AsNbNi, slab cut parallel to the (100) plane, approximately 9 Å thick | HISS+SOC | work function: 5.15 eV
monoclinic Ni₂PdPtSi₄ [Pm] | DFT-r2SCAN | volume: 13.5 Å³/atom
orthorhombic Ag₂K₂Se₄Ti [C222], neutral Vac(Ti), vs. pure elements, 36 atoms/cell | SevenNet-l3i5 (machine-learned potential) | formation energy: 5.46 eV
orthorhombic Ni₂YZn [Pmma] | DFT-r2SCAN | density of states within about 0.2 eV of the Fermi level: 0.676 states/eV per atom
tetragonal Cd₂Hg [I4/mmm] | r2SCAN+rVV10 | density of states within about 0.2 eV of the Fermi level: 0.279 states/eV per atom | mean Fermi velocity: 12.95 10⁵ m/s
Ag₄Cu, slab cut parallel to the (001) plane, t_film ≈ 11 Å, surface ∥ parent {103}_tet, Pd replacing the outermost Ag | DFT-HSE06 | density of states within about 0.2 eV of the Fermi level: 0.206 states/eV per atom
LaScRhSi2 [I-4m2], (100) surface, 4.2 Å film | r2SCAN+SOC (remark: doubtful) | density of states within about 0.2 eV of the Fermi level: 0.673 states/eV per atom
Cd2STe [Pmn21], (100) surface, 8.7 Å film | DFT-r2SCAN | electron affinity: 3.91 eV
rhombohedral AuMg₄Pd₂Rh [R3̄m] | r2SCAN+SOC | density of states within about 0.2 eV of the Fermi level: 0.397 states/eV per atom
Ba2LaAcO4I2 [Amm2] | DFT-r2SCAN (remark: doubtful) | electron effective mass: 1.45 m_e
cubic CoGaRuSi [F4̄3m], neutral Vac(Co), vs. pure elements, 32 atoms/cell | DFT-r2SCAN | formation energy: 0.65 eV
Ni₄Pd, slab cut parallel to the (110) plane, t_film ≈ 9 Å, surface ∥ parent {100}_cubic | DFT (LDA) | density of states within about 0.2 eV of the Fermi level: 1.762 states/eV per atom | spin polarisation near the Fermi level: -77.46 % | largest spin moment on one atom: 0.771 μB
orthorhombic MgPb₂SSe₂ [Imm2] | DFT-PBEsol | theoretical smallest direct gap: 1.041 eV
trigonal Br₆GePb₂ [P3̄1m] | rVV10 | formation energy: -1.07 eV/atom
Zr3Ti5Si4 [Pm] | DFT-r2SCAN | density: 5.091 g/cm³ | mean distance to the nearest neighbour: 2.632 Å | lattice constant a: 6.337 Å | lattice constant b: 5.072 Å | lattice constant c: 6.346 Å | β of the conventional cell: 90.72 °
Ba4PdAu [C2/c], (001) surface, 6.4 Å film | HISS | work function: 2.31 eV
tetragonal Pt₂ScSi₂ [P4/nmm], Sb(Si) (4-fold site), substituted fraction x = 1/16 | N12 (remark: doubtful: it includes the strain energy of another functional's geometry) | substitution energy: 1.50 eV
rhombohedral Cd₂MgSe₅Zn₂ [R3m] | DFT-r2SCAN | formation energy: -0.91 eV/atom
Mg4Sc3Ag [P4/mmm] | MS-B86bl | density of states within about 0.4 eV of the Fermi level: 0.781 states/eV per atom
Hf3Zr3MnSn2 [P-62m], As substituting for Sn, 25% As | PBEsol+DMFT | largest lasting moment of a d shell in the paramagnet: 0.541 μB | largest instantaneous moment of a d shell: 2.031 μB
orthorhombic CdPb₂SeSn₂Te₄ [Amm2] | PET-OMAD-S (machine-learned potential) (remark: doubtful: the cell and its end members may not have kept one structure) | energy of mixing from Sn2Pb3SeTe4 and Sn2Cd3SeTe4 in the I4/mmm structure: 8.004 meV/atom
Chevrel-phase EuMo₆Se₈ | DFT-r2SCAN | density of states within about 0.4 eV of the Fermi level: 0.578 states/eV per atom | spin polarisation near the Fermi level: 35.04 % | largest spin moment on one atom: 6.410 μB
orthorhombic Cd₂MgSSe₂ [Cmc2₁] | MACE-MPA-0 (machine-learned potential) (remark: without LO-TO splitting) | highest zone-center phonon: 312 cm-1
Ti2Cu3Si [P63/mmc] | DFT-r2SCAN | lowest optical phonon at the zone centre (negative if imaginary): 119.3 cm⁻¹